Simulation summary

compound; system; theory; remark; mean magnitude of the ¹⁷O quadrupolar coupling constant C_Q over 19 sites [MHz]; smallest absolute ¹⁷O NQCC (C_Q) of 19 oxygen sites [MHz]; largest absolute ¹⁷O NQCC (C_Q) of 19 oxygen sites [MHz]; standard deviation (1σ) of the magnitude of the ¹⁷O quadrupolar coupling constant C_Q over 19 sites [MHz]
melt-quenched amorphous InGaZnO4 (quench rate 3 K/ps); "O atom (of those within 4 Å) whose 1s level changes most at an O vacancy holding one H (charge -1; with two electrons trapped on metals)"; LAK on r2SCAN geometries; "such values missed their lab check; a learned potential made the glass; some sites may ionize in a larger cell; some sites include a lasting rearrangement of the glass; most sites are probably less stable than at charge +1"; 4.06; 2.00; 5.86; 1.18